Simulation summary

Crystal  Symmetry  Case  Functional  Remark  Work function [eV]
In3Se2 (100)  No. 43  9.1 Å slab  DFT-r2SCAN  -  4.42
ZrNiBi (110)  No. 216  11.0 Å slab  r²SCAN+rVV10  -  4.15
HfV6Ge6 (10-11)  No. 191  11.7 Å slab  DFT-r2SCAN  -  4.42
orthorhombic nickel germanide (100)  -  10.6 Å slab  DFT-PBEsol  -  4.72
Pd2P (111)  No. 225  13.0 Å slab  r²SCAN+D3(BJ)-ATM  -  4.34
Sc3Cu (010)  No. 71  9.5 Å slab  DFT-r2SCAN  -  3.36
Pd5Se4  P21/c  (010) surface, 4.6 Å film  DFT-HSE06  -  5.42
AlCu  -  (010)-oriented slab, about 8 Å thick, orientation given in the ordered crystal's axes, with tin in place of the outermost aluminum  DFT-HSE06  doubtful  4.09
InSnSb (11-20)  No. 160  8.5 Å slab  DFT-HSE06  -  4.41
BaLaAu4  -  (11-20) film, about 7 Å thick (on the ordered crystal's own axes), with Cu for the outermost Au  DFT-r2SCAN  -  3.07
Zr4BTe4 (010)  No. 12  5.6 Å slab  DFT-HSE06  -  4.05
Hf2Au8Zn (001)  No. 71  12.7 Å slab  DFT-PBEsol  -  4.25